| compound | symmetry | system | functional | remark | result |
|---|---|---|---|---|---|
| O′3-type Na₃Co₂SbO₆ | - | - | r2SCAN+U | the magnetic order is undecided | magnetic moment 0.50 μB per atom |
| Ga4SnO8 | C2/m | - | r2SCAN+rVV10 | - | magnetic moment 0.00 μB per atom |
| Ag₂In₂SeS₃ | C2 | - | HSE06 | - | calculated band gap 1.34 eV |
| CaNi6Si4 | P-6m2 | (10-11) surface, no spin | r²SCAN | - | surface energy 1.66 J/m² |
| MoRu₂ | Cmcm | (001)-oriented surface, slab: large | r²SCAN | - | adsorption energy of H2O by r2SCAN -0.68 eV; adsorption energy of NH3 by r2SCAN -1.04 eV; adsorption energy of H2O less that of NH3 by r2SCAN 0.358 eV |
| Re7Fe3 | P21 | - | r²SCAN | - | shear modulus 93 GPa; Young's modulus 254 GPa |
| K₃Mg₂Cl₇ | I4/mmm | - | HSE06 | - | calculated band gap 6.22 eV |
| Li4Fe3GaO8 | P-4m2 | - | r2SCAN+U+rVV10 | - | density 4.64 g/cm³; energy above competing phases 12 meV/atom |